Simulation summary

UFeGa (P-62m); r2SCAN meta-GGA; density of states at the Fermi energy 1.17 per eV per atom